1. Ir2RuSi in Pnma: r²SCAN density 15.70 g/cm³, energy above competing phases 145 meV/atom, cohesive energy 6.60 eV/atom, states at Fermi level 0.70 per eV per atom
2. olivine Mn2GeO4: r2SCAN+U density 4.78 g/cm³; vs experiment: density = 4.79 g/cm³ (α, olivine type, X-ray density)
3. HfSn2O6 in P2: r²SCAN density 7.80 g/cm³, cohesive energy 5.76 eV/atom
4. Ca2RuCu in Amm2: r²SCAN density 4.40 g/cm³, energy above competing phases 185 meV/atom, cohesive energy 3.47 eV/atom, states at Fermi level 0.45 per eV per atom
5. Ag3PSe4 in Pmn2_1: r²SCAN density 5.71 g/cm³, energy above competing phases 2 meV/atom, cohesive energy 2.92 eV/atom
6. LiMnFeO3 in C222: r2SCAN+U density 3.91 g/cm³, energy above competing phases 22 meV/atom
7. Lu2SnTe4 in C2/m: r2SCAN+rVV10 density 7.09 g/cm³, energy above competing phases 44 meV/atom, cohesive energy 4.38 eV/atom
8. Fr2LiIr(CN)6 in Fm-3m: r2SCAN+rVV10 density 4.41 g/cm³, energy above competing phases -15 meV/atom
9. ZrBH in Cmcm: GGA-PBE density 5.75 g/cm³, energy above competing phases 44 meV/atom, cohesive energy 5.66 eV/atom, states at Fermi level 0.16 per eV per atom
10. Hf4Ta2N5 in R-3m: r²SCAN density 14.32 g/cm³, cohesive energy 7.54 eV/atom, states at Fermi level 0.36 per eV per atom
11. KCaSb in F-43m: r2SCAN+rVV10 density 2.89 g/cm³, energy above competing phases 155 meV/atom, cohesive energy 2.81 eV/atom
12. KOH·2H2O in Pmc2_1: r2SCAN+rVV10 density 1.83 g/cm³, energy above competing phases 13 meV/atom, cohesive energy 3.59 eV/atom
13. YFeI in P4/nmm: r2SCAN+rVV10 density 5.76 g/cm³, energy above competing phases 285 meV/atom, cohesive energy 4.06 eV/atom, states at Fermi level 0.35 per eV per atom
14. Al(OH)2F in P2_1/c: r2SCAN+rVV10 density 2.89 g/cm³, energy above competing phases -17 meV/atom, cohesive energy 4.88 eV/atom; vs experiment: density = 2.81 g/cm³ (zharchikhite, single crystal, measured specific gravity)
15. SrPdSnF in P4/nmm: r²SCAN density 6.44 g/cm³, energy above competing phases 101 meV/atom, cohesive energy 4.46 eV/atom, states at Fermi level 0.25 per eV per atom
16. GdCo2P2 in I4/mmm: r²SCAN density 8.01 g/cm³, energy above competing phases -19 meV/atom, cohesive energy 5.06 eV/atom, states at Fermi level 0.30 per eV per atom
17. LiNi2F6 in Cmmm: r2SCAN+U density 4.25 g/cm³, energy above competing phases 14 meV/atom, states at Fermi level 0.15 per eV per atom
18. Li2RhIn in Pmmm: r2SCAN+rVV10 density 6.24 g/cm³, cohesive energy 3.26 eV/atom, states at Fermi level 0.303 per eV per atom
19. LiBiO2 in Cc: r2SCAN+rVV10 density 7.39 g/cm³, energy above competing phases 99 meV/atom, cohesive energy 4.01 eV/atom
20. K2AuAs in Cmcm: r²SCAN density 4.93 g/cm³, energy above competing phases -56 meV/atom, cohesive energy 2.63 eV/atom
21. GdPt3Si in P4mm: GGA-PBE density 14.06 g/cm³, energy above competing phases -73 meV/atom, cohesive energy 6.04 eV/atom, states at Fermi level 0.57 per eV per atom
22. PaAsTe in P4/nmm: r2SCAN+rVV10 density 9.38 g/cm³, energy above competing phases 37 meV/atom, cohesive energy 5.17 eV/atom, states at Fermi level 0.73 per eV per atom
23. SrCa3 in Fm-3m: GGA-PBE density 1.93 g/cm³, energy above competing phases 26 meV/atom, cohesive energy 1.81 eV/atom, states at Fermi level 1.76 per eV per atom
24. YSbO4 in P2/c: DFT-LDA density 6.31 g/cm³
25. KAuS in Cmcm: r²SCAN density 5.38 g/cm³, energy above competing phases -20 meV/atom, cohesive energy 3.29 eV/atom
26. CeOs3IrB4 in P2: GGA-PBE density 13.58 g/cm³, energy above competing phases 9 meV/atom, cohesive energy 7.33 eV/atom, states at Fermi level 0.61 per eV per atom
27. W2Be10C7 in P-3m1: r2SCAN+rVV10 density 6.27 g/cm³, cohesive energy 5.93 eV/atom, states at Fermi level 0.097 per eV per atom
28. Lu3Rh4Ge4 in Immm: r²SCAN density 10.73 g/cm³, energy above competing phases 50 meV/atom, cohesive energy 5.51 eV/atom, states at Fermi level 0.44 per eV per atom
29. GaSbTe3 in R3m: PBE+D3 density 6.67 g/cm³, states at Fermi level 0.28 per eV per atom
30. Tl2Fe3S4 in Ibam: r²SCAN density 6.00 g/cm³, energy above competing phases -15 meV/atom, cohesive energy 3.88 eV/atom; vs experiment: density = 6.15 g/cm³ (Cs2Mn3S4 type, X-ray density, X-ray diffraction)
31. RbTl2Cr3Se6 in C2/m: r²SCAN density 6.49 g/cm³, energy above competing phases 13 meV/atom, cohesive energy 3.39 eV/atom
32. NiIr5Cu4 in P4/n: GGA-PBE density 15.98 g/cm³, energy above competing phases 64 meV/atom, cohesive energy 5.49 eV/atom, states at Fermi level 0.87 per eV per atom